DFT results

Sc2Rh4CuPtB2 in I4/mmm was studied in HSE06 hybrid DFT (remark: doubtful: the cell and its end members may not have kept one structure), where its energy of mixing from ScRh2PtB and ScRh2CuB in the P4/mmm structure equals 20.36 meV/atom.